Simulation summary

Formula & Symmetry & System & Method & Remark & Result \\
\hline
monoclinic ZrO2 & P21/c & Hf on Zr's site next to N on O's site, charge 0, spin 1/2, on the O site with 3 Zr at a mean 2.09 Å, about C1 symmetry, nucleus: O with 3 Zr at 2.04 to 2.17 Å, 2.79 Å from the atom with the most spin & r²SCAN on HSE06 geometries & this charge is never the stable one; the sign means little, as η is near 1 & ¹⁷O quadrupolar coupling constant C_Q -0.80 MHz \\
zinc monoxide (ZnO) & - & substitutional rhodium impurity at the zinc site (Rh_Zn), charge +2, spin 1/2, about Cs symmetry, nucleus: O with 4 Zn at 1.94 to 1.98 Å, 4.95 Å from the atom with the most spin, mean of 2 alike & r²SCAN on HSE06 geometries & - & ¹⁷O quadrupolar coupling constant C_Q -0.46 MHz; atomic spin population (Voronoi partitioning) 0.010 electrons \\
alpha-quartz silicon(IV) oxide & P3221 & hafnium–zirconium complex (Hf_Si–Zr_Si), charge -1, spin 1/2, about C1 symmetry, nucleus: O with 1 Hf at 1.92 Å and 1 Zr at 1.98 Å, 1.98 Å from the atom with the most spin & DD-PBE0 on HSE06 geometries & a lower, rearranged state exists; the sign means little, as η is near 1 & ¹⁷O quadrupolar coupling constant C_Q 1.25 MHz \\
HfZrO4 & Pc & Co on Hf's site, polar orthorhombic phase, Hf and Zr in alternate (001) planes, charge 0, spin 5/2, about C1 symmetry, nucleus: O with 1 Co at 1.96 Å and 2 Zr at 2.05 to 2.17 Å, 1.96 Å from the atom with the most spin & r²SCAN on HSE06 geometries & a lower, rearranged state exists & ¹⁷O quadrupolar coupling constant C_Q -2.91 MHz; atomic spin population (Voronoi partitioning) 0.225 electrons \\
monoclinic gallium sesquioxide & - & iron–tin complex (Fe_Ga–Sn_Ga), charge +1, spin 5/2, on the Ga site with 6 O at a mean 2.00 Å and the Ga site with 6 O at a mean 2.00 Å, about C1 symmetry, nucleus: O with 2 Ga at 1.89 to 2.13 Å, 1 Sn at 2.09 Å and 1 Fe at 2.10 Å, 2.1 Å from the atom with the most spin & r²SCAN on HSE06 geometries & - & ¹⁷O quadrupolar coupling constant C_Q -2.50 MHz; atomic spin population (Voronoi partitioning) 0.078 electrons \\
cubic yttrium sesquioxide & - & aluminum–hydrogen complex (Al_Y–H_i), charge +2, spin 1/2, on the Y site with 6 O at a mean 2.28 Å, about C1 symmetry, nucleus: O with 1 Al at 1.82 Å and 3 Y at 2.38 to 2.60 Å, 2.93 Å from the atom with the most spin & r²SCAN on HSE06 geometries & - & ¹⁷O quadrupolar coupling constant C_Q -2.35 MHz; atomic spin population (Voronoi partitioning) 0.050 electrons \\
α-Al2O3 & R-3c & Os on Al's site, charge +3, spin 1, about C1 symmetry, nucleus: O with 1 Os at 1.83 Å and 3 Al at 1.93 to 2.17 Å, 1.83 Å from the atom with the most spin & HSE06 & the sign means little, as η is near 1 & ¹⁷O quadrupolar coupling constant C_Q -2.82 MHz; η_EFG 0.90 \\
baddeleyite-type hafnium(IV) oxide & - & fluorine–lanthanum complex (F_O–La_Hf), charge -1, spin 1/2, on the O site with 3 Hf at a mean 2.08 Å, about C1 symmetry, nucleus: O with 4 Hf at 2.12 to 2.29 Å, 2.12 Å from the atom with the most spin & r²SCAN on HSE06 geometries & this charge is never the stable one & ¹⁷O quadrupolar coupling constant C_Q 0.31 MHz; atomic spin population (Voronoi partitioning) 0.085 electrons \\
tetragonal hafnium(IV) silicate (HfSiO4) & I41/amd & titanium–hydrogen complex (Ti_Hf–H_i), charge 0, spin 1/2, about C1 symmetry, nucleus: O with 1 Si at 1.62 Å, 1 Ti at 2.14 Å and 1 Hf at 2.23 Å, 2.14 Å from the atom with the most spin & DD-PBE0 on HSE06 geometries & the sign means little, as η is near 1 & ¹⁷O quadrupolar coupling constant C_Q 2.86 MHz \\
rutile germanium(IV) oxide & - & substitutional yttrium impurity at the germanium site (Y_Ge), charge 0, spin 1/2, about Cs symmetry, nucleus: O with 2 Ge at 1.93 to 1.96 Å and 1 Y at 2.30 Å, with the most spin & r²SCAN on HSE06 geometries & - & ¹⁷O quadrupolar coupling constant C_Q -5.10 MHz; atomic spin population (Voronoi partitioning) 0.491 electrons \\
rutile TiO2 & P42/mnm & Ni on Ti's site, charge +2, spin 1, about Cs symmetry, nucleus: O with 1 Ni at 1.87 Å and 2 Ti at 1.92 to 2.09 Å, 2.62 Å from the atom with the most spin & r²SCAN on HSE06 geometries & a lower, rearranged state exists; the ground state is unsure & ¹⁷O quadrupolar coupling constant C_Q -7.33 MHz; atomic spin population (Voronoi partitioning) 0.039 electrons \\
magnesium monoxide (MgO) & - & substitutional hafnium impurity at the magnesium site (Hf_Mg), charge +1, spin 1/2, about D4h symmetry, nucleus: O with 1 Hf at 2.08 Å and 5 Mg at 2.14 to 2.17 Å, 2.08 Å from the atom with the most spin, mean of 2 alike & r²SCAN on HSE06 geometries & - & ¹⁷O quadrupolar coupling constant C_Q 0.79 MHz; atomic spin population (Voronoi partitioning) 0.005 electrons \\
A-type lanthanum sesquioxide & - & germanium–oxygen complex (Ge_La–O_i), charge +2, spin 1/2, about C1 symmetry, nucleus: O with 4 La at 2.35 to 2.41 Å and 1 O at 2.57 Å, 2.57 Å from the atom with the most spin & r²SCAN on HSE06 geometries & the sign means little, as η is near 1 & ¹⁷O quadrupolar coupling constant C_Q -0.64 MHz \\
ZrSiO4 & I41/amd & F on O's site next to a vacancy of O, charge -2, spin 1/2, about Cs symmetry, nucleus: O with 1 Si at 1.62 Å and 2 Zr at 2.13 to 2.26 Å, 3.88 Å from the atom with the most spin, mean of 2 alike & HSE06 & the sign means little, as η is near 1 & ¹⁷O quadrupolar coupling constant C_Q -2.56 MHz; η_EFG 0.96 \\
InGaZnO4 & P2/m & Li on Zn's site next to Zn on Ga's site, Ga and Zn ordered in rows, charge -1, spin 1/2, about C1 symmetry, nucleus: O with 2 Ga at 1.85 to 1.90 Å and 1 Zn at 1.99 Å, 2.83 Å from the atom with the most spin & r²SCAN on HSE06 geometries & - & ¹⁷O quadrupolar coupling constant C_Q 5.60 MHz; atomic spin population (Voronoi partitioning) 0.035 electrons \\
tetragonal strontium titanium trioxide & - & substitutional rhenium impurity at the titanium site (Re_Ti), charge +2, spin 1/2, about C1 symmetry, nucleus: O with 1 Re at 1.85 Å, 1 Ti at 2.16 Å and 2 Sr at 2.71 to 2.75 Å, 1.85 Å from the atom with the most spin & r²SCAN on HSE06 geometries & some of the distortion may be the host's own & ¹⁷O quadrupolar coupling constant C_Q -0.82 MHz; atomic spin population (Voronoi partitioning) -0.015 electrons \\